Calculated properties

[LDA] Os2B3 in P63/mmc: ΔEf = -0.3 eV/atom
[r2SCAN] CuAsS in P-3m1, #164, -2.4% (10-10) biaxial strain (remark: without LO-TO splitting): maximum zone-center phonon frequency (no LO-TO splitting) = 386 cm^-1